| Compound | Symmetry | Case | Functional | Average nearest-neighbor distance ⟨d_NN⟩ [angstrom] | Film thickness (nucleus to nucleus) [angstrom] | Smallest interatomic separation [angstrom] |
|---|---|---|---|---|---|---|
| Be2SnSiP4 | I-4 | (100) surface, 5.2 Å film | r²SCAN | 2.174 | 4.495 | 2.052 |
| scandium digermanide | #63 | (001) face, 9.4 Å slab | r²SCAN | 2.623 | 7.932 | 2.447 |
| CoPt2Cu2 | R3m | (11-20) surface, 8.0 Å film | PBEsol | 2.487 | 6.670 | 2.305 |
| YRh2Zn4 | #136 | (100) face, 11.0 Å slab | r²SCAN | 2.561 | 10.54 | 2.423 |